DFT results

CsSi3VO9 [P-6c2, no. 188] was studied in r²SCAN, where its max. atomic spin moment m_s equals 0.000 μ_B.

Within PBEsol, NaSbF6 [Fm-3m] (+1.6% uniaxial strain along [110], other dimensions held) is found to have an energy relative to the unstrained structure of 0.313 meV atom⁻¹ and a uniaxial stress (+ tensile, − compressive) of 0.465 GPa.

Tl2ClBr [P4/mmm] was studied in SevenNet-0 (machine-learned potential) (remark: without LO-TO splitting), where its highest-frequency Γ mode without LO–TO splitting equals 55 1/cm.

Within PBE0, AgScS2 [R3m, no. 160] is found to have a calculated E_g of 2.98 eV.